Q: What does r²SCAN+rVV10 give for ScO(OH) (R3m)?
A: The stabilisation energy of the polar phase relative to the non-polar reference is 26.1 meV/atom and the polarisation reversal barrier is 26.1 meV/atom.

Q: What does r²SCAN+D4 give for AgBiSeS (Pmn2$_1$)?
A: The stabilisation energy of the polar phase relative to the non-polar reference is 4.7 meV/atom and the polarisation reversal barrier is 4.7 meV/atom.

Q: What does r²SCAN, an upper bound give for chiolite (Na$_5$Al$_3$F$_{14}$)?
A: The stabilisation energy of the polar phase relative to the non-polar reference is 0.0 meV/atom and the polarisation reversal barrier is 0.0 meV/atom.

Q: What does rev-vdW-DF2, an upper bound give for Ti$_3$Sn$_4$Ge$_2$F$_{24}$ (P2$_1$/c)?
A: The stabilisation energy of the polar phase relative to the non-polar reference is 0.0 meV/atom and the polarisation reversal barrier is 0.0 meV/atom.

Task: estimate the r²SCAN+rVV10, an upper bound result for Al$_4$CrO$_5$(OH)$_5$ (P2$_1$/m).
Answer: stabilisation energy of the polar phase relative to the non-polar reference 0.0 meV/atom and polarisation reversal barrier 0.0 meV/atom

Task: estimate the r2SCAN meta-GGA result for K$_2$PbSnO$_3$ (P2$_1$).
Answer: stabilisation energy of the polar phase relative to the non-polar reference 9.7 meV/atom and polarisation reversal barrier 9.7 meV/atom

Task: estimate the r²SCAN+rVV10, an upper bound result for NaLi2NbSe4 (I-42m).
Answer: stabilisation energy of the polar phase relative to the non-polar reference 0.0 meV/atom and polarisation reversal barrier 0.0 meV/atom

Task: estimate the r²SCAN+rVV10 result for CsScSnSe$_4$ (Pm).
Answer: stabilisation energy of the polar phase relative to the non-polar reference -5.0 meV/atom and polarisation reversal barrier 3.9 meV/atom

Task: estimate the r²SCAN, an upper bound result for CsZnCl$_3$ (Amm2).
Answer: stabilisation energy of the polar phase relative to the non-polar reference 51.6 meV/atom and polarisation reversal barrier 54.4 meV/atom

Task: estimate the LDA, an upper bound result for WO$_3$ (P6$_3$).
Answer: stabilisation energy of the polar phase relative to the non-polar reference 5.2 meV/atom and polarisation reversal barrier 5.2 meV/atom

Task: estimate the r²SCAN+rVV10, an upper bound result for Ge$_5$Sb$_2$Se$_8$ (Cm).
Answer: stabilisation energy of the polar phase relative to the non-polar reference 8.6 meV/atom and polarisation reversal barrier 8.6 meV/atom

Q: What does r²SCAN+rVV10 give for monoclinic TbO(OH)?
A: The stabilisation energy of the polar phase relative to the non-polar reference is 0.0 meV/atom and the polarisation reversal barrier is 0.0 meV/atom.

Task: estimate the DFT (PBEsol) result for δ-AlO(OH) (Pmn2$_1$).
Answer: stabilisation energy of the polar phase relative to the non-polar reference 2.6 meV/atom and polarisation reversal barrier 2.6 meV/atom

Q: What does r²SCAN+rVV10 give for KLaGeSe4 (P21)?
A: The stabilisation energy of the polar phase relative to the non-polar reference is 4.5 meV/atom and the polarisation reversal barrier is 4.5 meV/atom.

Task: estimate the r²SCAN+rVV10 result for InO(OH) (Pmn2$_1$).
Answer: stabilisation energy of the polar phase relative to the non-polar reference 14.2 meV/atom and polarisation reversal barrier 14.2 meV/atom

Task: estimate the optB88-vdW, an upper bound result for GeBrCl (Pmn2$_1$).
Answer: stabilisation energy of the polar phase relative to the non-polar reference 0.6 meV/atom and polarisation reversal barrier 0.6 meV/atom